First-principles data

| formula | system | method | remark | result |
|---|---|---|---|---|
| bare W(110) | reaction [C5H14NSi]* + Al(iBu)3 → iBu* + [C5H14NSi]Al(iBu)2* (Al(iBu)3 = triisobutylaluminium) at a full inhibitor layer of (dimethylamino)trimethylsilane (bound by SiMe3(NMe2) → SiC5H14N* + ½ H2; 2.0 per nm²), 1.48 nm² cell, gas at 10 Pa | transition-state theory on rev-vdW-DF2//r2SCAN+rVV10 | not checked against measurements; with estimated vibrations | log k (base 10, k in s⁻¹) for the surface reaction from the adsorbed state at 250 °C -13.5 |
| bare Cu(111) | reaction Ru(tmm)(CO)3 → Ru(tmm)(CO)2* + CO* (Ru(tmm)(CO)3 = tricarbonyl(trimethylenemethane)ruthenium) at a full inhibitor layer of 1-octanethiol (bound by OctSH → C8H17S* + ½ H2; 6.1 per nm²), less one molecule per cell,, 1.48 nm² cell, gas at 10 Pa | transition-state theory on rev-vdW-DF2//r2SCAN+rVV10 | not checked against measurements; a higher saddle may lie on the way; an unconfirmed saddle; the inhibitors move aside, over an unknown barrier; with estimated vibrations | log k (base 10, k in s⁻¹) for the surface reaction from the adsorbed state at 250 °C -19.9 |
| bare Ru(0001) surface | reaction Ru(tmm)(CO)3 → Ru(tmm)(CO)3* (between the inhibitors; Ru(tmm)(CO)3 = tricarbonyl(trimethylenemethane)ruthenium) at a full inhibitor layer of FC6H4NH2 (bound by FC6H4NH2 → C6H5NF* + ½ H2; 2.5 per nm²), less one molecule per cell,, 1.57 nm² cell, gas at 10 Pa | transition-state theory on optB88-vdW//r2SCAN+rVV10 | not checked against measurements; from a constrained structure, not a true saddle; the top may be a constrained point on the way into the layer; with estimated vibrations | log k (base 10, k in s⁻¹) for the surface reaction from the adsorbed state at 250 °C 9.3 |
| amorphous Al2O3 with 7.2 OH per nm² | reaction GeCl4 → GeCl3* + Cl* (with one of the surface's OH pulled off it and onto the Ge, so that the unit has no bond to the surface), 1.11 nm² cell, gas at 10 Pa | transition-state theory on ωB97M-V//r2SCAN+rVV10 | r2SCAN+rVV10 missed its lab check on sticking probabilities; a lower path may exist; includes a surface proton's move; one patch of a glass that a learned potential made; the saddle may be that of another motion; the slab has a lower form; with estimated vibrations | log k (base 10, k in s⁻¹) for the surface reaction from the adsorbed state at 250 °C 4.0 |
| amorphous SiO2 surface bearing 4.1 OH groups per nm² | reaction O-[C3H9Si]* + AlH3(NMe3) → O-AlH2(NMe3)* + [C3H9Si]H (AlH3(NMe3) = trihydrido(trimethylamine)aluminium) at a full inhibitor layer of (dimethylamino)trimethylsilane (bound by SiMe3(NMe2) + H* → SiC3H9* + C2H7N; 2.8 per nm²), less one molecule per cell,, 1.45 nm² cell, gas at 10 Pa | transition-state theory on optB88-vdW//r2SCAN+rVV10 | not checked against measurements; from a constrained structure, not a true saddle; one patch of a glass that a learned potential made; the slab has a lower form; with estimated vibrations | log k (base 10, k in s⁻¹) for the surface reaction from the adsorbed state at 250 °C 0.7 |
| a-Ta2O5 (4.7 OH nm⁻²) bearing Ru(chd)(CO)2* from Ru(chd)(CO)3 → Ru(chd)(CO)2* + CO | reaction Ru(chd)(CO)2* + H2 → RuH(CO)2(chd·H)* (and then RuC8H10O2 leaves to the gas), 1.27 nm² cell, gas at 10 Pa | transition-state theory on ωB97M-V//r2SCAN+rVV10 | not checked against measurements; a higher saddle may lie on the way; a lower path may exist; one patch of a glass that a learned potential made; the precursor's own reaction is doubtful; the saddle may be that of another motion; the slab has a lower form | log k (base 10, k in s⁻¹) for the surface reaction from the adsorbed state at 250 °C 3.4 |
| amorphous Si3N4, surface groups: 4.3 NH2/nm² + 4.3 NH/nm² | reaction Ir(MeCp)(chd) → Ir(MeCp)* + chd (Ir(MeCp)(chd) = (1,3-cyclohexadiene)(methylcyclopentadienyl)iridium), 1.16 nm² cell, gas at 10 Pa | transition-state theory on HSE06-D3(BJ)//r2SCAN+rVV10 | r2SCAN+rVV10 missed its lab check on sticking probabilities; a higher saddle may lie on the way; a lower path may exist; its edge-sharing tetrahedra may be unusually reactive; one patch of a glass that a learned potential made; the saddle covers only part of the step; the slab has a lower form; with estimated vibrations | log k (base 10, k in s⁻¹) for the surface reaction from the adsorbed state at 250 °C -19.3 |
| aminated monoclinic HfO2(001), with 3.8 bridging NH2 and 3.8 bridging OH per nm² | reaction O-H* + MoO2Cl2 → O-MoO2Cl* + HCl at a full inhibitor layer of aniline (bound by aniline + NH2* → C6H6N* + NH3; 3.8 per nm²), 1.06 nm² cell, gas at 10 Pa | transition-state theory on rev-vdW-DF2//r2SCAN+rVV10 | not checked against measurements; from a constrained structure, not a true saddle; the slab has a lower form; with estimated vibrations | log k (base 10, k in s⁻¹) for the surface reaction from the adsorbed state at 400 °C -1.3 |
| a-MoO3 surface (4.1 OH nm⁻²) representing the native oxide of molybdenum | reaction Ru(tmm)(CO)3 → Ru(tmm)(CO)2* + CO (Ru(tmm)(CO)3 = tricarbonyl(trimethylenemethane)ruthenium) at a full inhibitor layer of ethanol (bound by EtOH + OH* → C2H5O* + H2O; 3.4 per nm²), 1.46 nm² cell, gas at 10 Pa | transition-state theory on HSE06-D3(BJ)//r2SCAN+rVV10 | not checked against measurements; from a constrained structure, not a true saddle; one patch of a glass that a learned potential made; with estimated vibrations | log k (base 10, k in s⁻¹) for the surface reaction from the adsorbed state at 250 °C -5.0 |
| bare (100) face of TiN | reaction MoO2Cl2 → MoO2Cl* + Cl* at a full inhibitor layer of pyridine (bound by pyridine → C5H4N* + ½ H2; 4.5 per nm²), 1.78 nm² cell, gas at 10 Pa | transition-state theory on optB88-vdW//r2SCAN+rVV10 | not checked against measurements; from a constrained structure, not a true saddle; the adsorbed precursor is ionized, so this holds only at about one per cell; the top may be a constrained point on the way into the layer; with estimated vibrations | log k (base 10, k in s⁻¹) for the surface reaction from the adsorbed state at 400 °C 5.4; log10 of the forward rate per site in s⁻¹ at 400 °C, ignoring the reverse reaction 0.6 |
| distorted bare cubic TaN(100) surface | reaction [C6H5N]H* + MoO2Cl2 → [C6H5N]MoO2Cl* + HCl at a full inhibitor layer of aniline (bound by aniline → C6H6N* + ½ H2; 3.9 per nm²), 1.54 nm² cell, gas at 10 Pa | transition-state theory on optB88-vdW//r2SCAN+rVV10 | not checked against measurements; from a constrained structure, not a true saddle; its electronic state is in doubt; the adsorbed precursor is ionized, so this holds only at about one per cell; the ideal slab's distortion is peculiar to this cell; with estimated vibrations | log k (base 10, k in s⁻¹) for the surface reaction from the adsorbed state at 400 °C -10.6 |
| amorphous TiO2 with 4.1 OH per nm² | reaction O-[C5H13O2Si]* + HfCl4 → O-HfCl3* + [C5H13O2Si]Cl* at a full inhibitor layer of trimethoxy(propyl)silane (bound by Si(nPr)(OMe)3 + H* → SiC5H13O2* + CH4O; 2.0 per nm²), 1.46 nm² cell, gas at 10 Pa | transition-state theory on ωB97M-V//r2SCAN+rVV10 | not checked against measurements; from a constrained structure, not a true saddle; one patch of a glass that a learned potential made; the top may be a constrained point on the way into the layer; with estimated vibrations | log k (base 10, k in s⁻¹) for the surface reaction from the adsorbed state at 250 °C 1.6 |
| OH-terminated wz-CoO(0001), 5.7 bridge-bonded OH per nm², a model for cobalt's native oxide | reaction Ru(PhEt)(Et-chd) → C16H21Ru* + H* (by C-H scission, and then H2O leaves to the gas, taking the surface's OH with it; Ru(PhEt)(Et-chd) = (1-ethyl-1,4-cyclohexadiene)(ethylbenzene)ruthenium), 1.40 nm² cell, gas at 10 Pa | transition-state theory on optB88-vdW//r2SCAN+rVV10 | r2SCAN+rVV10 missed its lab check on sticking probabilities; a lower path may exist; crowded by its periodic images; this method nearly closes the oxide's gap; with estimated vibrations | log k (base 10, k in s⁻¹) for the surface reaction from the adsorbed state at 250 °C 0.8 |
| bare tetragonal W2N(001), β-Mo2N-type | reaction Ru(EtCp)2 → C14H17Ru* + H* (by C-H scission, with the H going to the surface's N; Ru(EtCp)2 = bis(ethylcyclopentadienyl)ruthenium), 1.46 nm² cell, gas at 10 Pa | transition-state theory on rev-vdW-DF2//r2SCAN+rVV10 | this method missed its lab check on sticking probabilities; crowded by its periodic images; its electronic state is in doubt; the adsorbed molecule has a nearly broken bond; the slab has a lower form; with estimated vibrations | log k (base 10, k in s⁻¹) for the surface reaction from the adsorbed state at 250 °C -3.9 |